DFT results

DFT (PBEsol) predicts that diffusion of the pair of substitutional C and a vacancy on Si sites along the (110) twin boundary in MnP-type NiSi (remark: not checked against measurements) has a segregation energy from the same defect in bulk NiSi (negative if bound) of -1.65 eV.